Computed values

ordered W0.5Mo0.5O3 (P4cc, tetragonal) | DFT-PBEsol | volume per atom 13.5 Å³ per atom